Calculations on triclinic yttrium aluminum vanadium oxide YAl7V24O72 (P-1) with DFT-r2SCAN yield a density of 2.85 g/cm³, an energy above competing phases of 12 meV/atom and a cohesive energy of 5.99 eV/atom. With DFT-r2SCAN, we obtain for tetragonal zirconium vanadium nickel phosphide Zr4VNi4P4 (I4/m) a share of the equilibrium shape on {001} of 3.3 %. Calculations on cubic AsN (P213) with r2SCAN+rVV10 yield a density of 5.42 g/cm³ and a cohesive energy of 3.66 eV/atom. Calculations on bismuthinite (Bi2S3) (Pnma) with G0W0@r2SCAN yield a calculated band gap by G0W0 of 1.97 eV. Experiment gives it a band gap of 1.3 eV (direct). Calculations on the (112) surface of anilite (Cu7S4) with DFT-r2SCAN yield a work function of 5.29 eV. Calculations on tetragonal Mn7GeN2 (P4/mmm) with DFT-r2SCAN yield a shear modulus of 65 GPa and a Young's modulus of 163 GPa. Calculations on WPt2 (Immm) with r2SCAN, Reuss's bound at 300 K yield a Reuss bulk modulus at 300 K by r2SCAN of 303.5 GPa. With r2SCAN+rVV10, we obtain for interstitial Fe in MgCd2Se2S (Cmc21) a volume that one added Fe atom takes up of 13.1 Å³ and a change of the cell's net moment with one Fe atom added of 2.12 μB. With DFT-r2SCAN, we obtain for the scheelite-type LuVO4(001) surface a surface energy of 0.86 J/m². Calculations on dilute-limit Ru incorporation in trigonal hafnium carbide Hf6C (P-31m) with DFT-r2SCAN yield a heat of solution of Ru of 0.69 eV, a heat of solution of Ru at saturation of 2.42 eV and a change of volume by one atom of Ru of -10.0 Å³. Calculations on monoclinic intermetallic La6Ir3Ag (P21/m) with r2SCAN+rVV10 yield a shear modulus of 15 GPa and a Young's modulus of 42 GPa. Calculations on trigonal yttrium zirconium nitride YZr2N3 (P-3m1) with DFT (LDA) yield a shear modulus of 166 GPa and a Young's modulus of 408 GPa.